Simulation summary

According to MACE-MPA-0 (machine-learned potential), NbVF₆ (niobium vanadium fluoride) (I4/mmm, No. 139) ((001) in-plane biaxial strain of +3%) has a volume per atom of 18.0 Å3/atom.

At the DFT-LDA level, BaSrZn₄O₆ (barium strontium zinc oxide) (C2/m, No. 12) shows a volume per atom of 12.2 Å3/atom.

According to DFT-LDA, GaAl6N4As3 (R3m) has a volume per atom of 14.6 Å3/atom.

According to r2SCAN meta-GGA, intermetallic W₂IrRu (P4/mmm, No. 123) has a volume per atom of 14.9 Å3/atom.